DFT results

ZnPb4Se4Te [I4mm, no. 107] by DFT-r2SCAN => mean atomic volume 29 Å³ per atom
Fe3Ir [P4/mmm, no. 123], ε_biax = +1.2% in the (001) plane by PBEsol+DMFT => largest persistent d-electron local moment in the paramagnet 2.285 μ_B, max. d-shell μ_inst 2.608 μ_B